Crystal & System & Theory & Remark & Binding energy (positive if bound) relative to interstitial H 6.0 Å into the amorphous InGaZnO4 (Fermi level at the CBM of amorphous InGaZnO4) [eV] \\
\hline
N_O-H complex near the a-SiO$_2$/a-InGaZnO$_4$ interface & 3.0 Å into the amorphous InGaZnO4 from interface 1 & DFT (r2SCAN) & one site in one model; the passivant doesn't stay bonded at the defect; not checked against measurements & 0.61 \\